First-principles data

Q: What does r2SCAN give for In3AlNP3 (space group Cm, monoclinic)?
A: The smallest first-neighbour distance of aluminum is 2.127 Å and the first-shell Al bond distance (max.) is 2.467 Å.

Task: estimate the PBEsol result for HfSiC2 (space group P3m1, trigonal) (-1% uniaxial deformation along [0001]).
Answer: calculated lowest direct bandgap 1.465 eV

Task: estimate the r2SCAN result for PbSe2 (space group Pa-3, cubic) (biaxially strained by +2.4% in the (111) plane, cell otherwise fixed) (remark: without LO-TO splitting).
Answer: top zone-centre optical mode 265 cm-1

Task: estimate the MS-PBEl result for HfPdNiCu (space group Pmmm, orthorhombic).
Answer: ΔEf -0.39 eV atom⁻¹

Task: estimate the PBEsol result for thortveitite-type Sc2Ge2O7.
Answer: shear modulus (VRH average) 55.40 GPa, aggregate Young's modulus Y (VRH) 147.9 GPa, isotropic Poisson ratio (VRH) 0.335, aggregate compressional wave velocity VP 7.277 km/s, polycrystalline shear wave velocity 3.624 km/s and θD^el 522.7 K

Q: What does PBEsol give for chalcopyrite AgAlTe2 (biaxially strained by +1.6% in the (110) plane, cell otherwise fixed)?
A: The ΔE vs. the undeformed cell is 5.219 meV atom⁻¹ and the avg. in-plane stress (+ = tension) is 1.689 GPa.

Task: estimate the rev-vdW-DF2 result for LiCu3TiTe4 (space group P-43m, cubic).
Answer: lowest optical phonon frequency at Γ (imaginary shown as negative) 54.22 cm-1

Task: estimate the r2SCAN result for La2Pd2PBiO2 (space group P4mm, tetragonal) (remark: without LO-TO splitting).
Answer: top zone-centre optical mode 383 cm-1